Simulation summary

We ran r2SCAN meta-GGA on TeSe3O8 [C2] and found that its density is 4.693 g/cm³, its mean distance to the nearest neighbour is 1.726 Å, its lattice constant a is 7.035 Å, its lattice constant b is 6.874 Å, its lattice constant c is 7.211 Å and its β of the conventional cell is 92.14 °.
We ran r2SCAN meta-GGA on NaGaIn2Br6 [R-3] and found that its density is 4.296 g/cm³, its mean distance to the nearest neighbour is 2.743 Å, its lattice constant a is 7.834 Å, its lattice constant c is 17.49 Å and its mean distance from the Br site to its first shell of neighbours is 2.550 Å.
When PbCd3Te4 [Cm] is calculated with HSE06 hybrid DFT, the density is 6.034 g/cm³, the mean distance to the nearest neighbour is 2.856 Å, the lattice constant a is 16.88 Å, the lattice constant b is 4.683 Å, the lattice constant c is 7.753 Å and the β of the conventional cell is 108.7 °.
We ran r2SCAN meta-GGA on MnCo2 [Fd-3m] and found that its density is 7.810 g/cm³, its mean distance to the nearest neighbour is 2.486 Å, its lattice constant a is 6.649 Å and its mean distance from the Mn site to its 16 nearest neighbours is 2.787 Å.
We ran GGA-PBEsol on Ta2Zr2Ru [I4/mmm] and found that its density is 11.61 g/cm³, its mean distance to the nearest neighbour is 2.823 Å, its lattice constant a is 3.141 Å, its lattice constant c is 18.71 Å and its mean distance from the Zr site to its 8 nearest neighbours is 3.060 Å.
When Ta3Ga4 [Immm] is calculated with r2SCAN meta-GGA, the density is 12.12 g/cm³, the mean distance to the nearest neighbour is 2.606 Å, the lattice constant a is 2.827 Å, the lattice constant b is 4.514 Å, the lattice constant c is 17.64 Å and the mean distance from Ga to its 2 nearest neighbours is 2.566 Å.
We ran GGA-PBEsol on Ba2In2AgAuSe2Te4 [Amm2] and found that its density is 7.214 g/cm³, its mean distance to the nearest neighbour is 2.839 Å, its lattice constant a is 11.53 Å, its lattice constant b is 4.416 Å, its lattice constant c is 13.36 Å and its mean distance from the In site to its 10 nearest neighbours is 3.272 Å.
We ran r2SCAN meta-GGA on ZnPb3S3Se [R3m] and found that its density is 7.328 g/cm³ and its lattice constant a is 4.077 Å.
When Sr2Mg2CdAgSn4 [C222] is calculated with GGA-PBEsol, the density is 5.747 g/cm³, the mean distance to the nearest neighbour is 2.977 Å, the lattice constant a is 6.582 Å, the lattice constant b is 12.25 Å, the lattice constant c is 6.586 Å and the mean distance from Ag to its 4 nearest neighbours is 2.814 Å.
We ran r2SCAN meta-GGA on K3Bi3Te2SSe3 [Cm] and found that its density is 5.446 g/cm³, its mean distance to the nearest neighbour is 3.023 Å, its lattice constant a is 7.536 Å, its lattice constant b is 13.07 Å, its lattice constant c is 8.253 Å and its β of the conventional cell is 107.9 °.
We ran r2SCAN meta-GGA on Mo2GeSi3 [P4/nmm] and found that its density is 7.011 g/cm³, its mean distance to the nearest neighbour is 2.601 Å, its lattice constant a is 4.571 Å, its lattice constant c is 7.908 Å and its mean distance from the Mo site to its 10 nearest neighbours is 2.634 Å.
When PdNi2Ge4 [R-3m] is calculated with r2SCAN meta-GGA, the density is 8.034 g/cm³, the mean distance to the nearest neighbour is 2.428 Å, the lattice constant a is 3.809 Å, the lattice constant c is 25.38 Å and the mean distance from the Pd site to its 8 nearest neighbours is 2.607 Å.
When Ba4Mg3ZnGe4 [I-42m] is calculated with r2SCAN meta-GGA, the density is 4.816 g/cm³, the mean distance to the nearest neighbour is 2.990 Å, the lattice constant a is 6.559 Å, the lattice constant c is 15.68 Å, the mean distance from Mg to its 4 nearest neighbours is 2.815 Å and the mean distance from Zn to its 4 nearest neighbours is 2.782 Å.
We ran r2SCAN meta-GGA on W3Mo [P4/nmm] and found that its density is 16.97 g/cm³, its mean distance to the nearest neighbour is 2.739 Å, its lattice constant a is 3.164 Å, its lattice constant c is 12.66 Å and its mean distance from the W site to its first shell of neighbours is 2.882 Å.
When AlGaN2 [P-4m2] ((3,3) superlattice) is calculated with r2SCAN meta-GGA, the density is 4.744 g/cm³, the mean distance to the nearest neighbour is 1.915 Å, the lattice constant a is 3.140 Å, the lattice constant c is 13.29 Å, the mean distance from Al to its 4 nearest neighbours is 1.897 Å and the mean distance from Ga to its 4 nearest neighbours is 1.945 Å.
We ran r2SCAN meta-GGA on NbAl5 [Amm2] and found that its density is 3.904 g/cm³, its mean distance to the nearest neighbour is 2.802 Å, its lattice constant a is 4.689 Å, its lattice constant b is 2.834 Å, its lattice constant c is 14.59 Å and its mean distance from the Nb site to its 12 nearest neighbours is 2.837 Å.
When ZrAuGa2 [P4/mmm] is calculated with r2SCAN meta-GGA, the density is 10.17 g/cm³, the mean distance to the nearest neighbour is 2.888 Å, the lattice constant a is 4.194 Å, the lattice constant c is 3.971 Å and the mean distance from the Ga site to its 12 nearest neighbours is 2.914 Å.
When CuZn5 [R32] is calculated with r2SCAN meta-GGA, the density is 8.063 g/cm³, the mean distance to the nearest neighbour is 2.621 Å, the lattice constant a is 4.689 Å, the lattice constant c is 12.67 Å and the mean distance from the Cu site to its 12 nearest neighbours is 2.663 Å.
We ran r2SCAN meta-GGA on Cu5ZnSe [P4/mmm] and found that its density is 8.041 g/cm³, its mean distance to the nearest neighbour is 2.550 Å, its lattice constant a is 3.662 Å, its lattice constant c is 7.115 Å and its mean distance from the Cu site to its first shell of neighbours is 2.569 Å.
We ran rVV10 on SnCdTe2 [P3m1] and found that its density is 5.798 g/cm³, its mean distance to the nearest neighbour is 2.962 Å, its lattice constant a is 4.460 Å, its lattice constant c is 16.17 Å and its mean distance from the Sn site to its 3 nearest neighbours is 3.087 Å.
When Cd4SeSPo2 [I-4] is calculated with HSE06 hybrid DFT, the density is 6.280 g/cm³, the mean distance to the nearest neighbour is 2.670 Å, the lattice constant a is 6.393 Å, the lattice constant c is 12.66 Å, the mean distance from S to its 4 nearest neighbours is 2.574 Å and the mean distance from Se to its 4 nearest neighbours is 2.675 Å.
We ran r2SCAN meta-GGA on ZrO2 [P42/nmc] and found that its density is 6.035 g/cm³, its mean distance to the nearest neighbour is 2.074 Å, its lattice constant a is 3.601 Å and its mean distance from Zr to its 4 nearest neighbours is 2.074 Å. When it is measured, the density is 6.1 g/cm³ (tetragonal, high-temperature form) and a = 5.11 Å (tetragonal, face-centred fluorite-type cell).
We ran r2SCAN meta-GGA on Pb3SnSe3S [Cm] and found that its density is 7.378 g/cm³, its mean distance to the nearest neighbour is 2.941 Å, its lattice constant a is 14.33 Å, its lattice constant b is 4.303 Å, its lattice constant c is 7.495 Å and its β of the conventional cell is 100.5 °.
When Ta4W4TiRu [P-1] is calculated with GGA-PBEsol, the density is 16.56 g/cm³, the mean distance to the nearest neighbour is 2.721 Å, the lattice constant a is 5.273 Å, the lattice constant b is 5.273 Å, the lattice constant c is 6.962 Å and the mean distance from Ru to its 8 nearest neighbours is 2.743 Å.